Calculated properties

* clean (0001) surface of Ru, reaction Pt(MeCp)Me3 → Pt(MeCp)Me2* + Me* (dissociative adsorption), periodic surface cell, 1.01 nm²: r2SCAN+rVV10 net Bader charge of the reacting Ru atom at the saddle point 0.04 e, net Bader charge of the reacting Pt atom at the saddle point 0.49 e, net Bader charge of the reacting C atom at the saddle point -0.40 e